Computed values

revPBE predicts that the (010) surface of Mn2CoNiP2 (P21/m) (3.4 Å film) (remark: doubtful: it includes the strain energy of another functional's geometry) has a surface energy σ of 1.78 J/m2.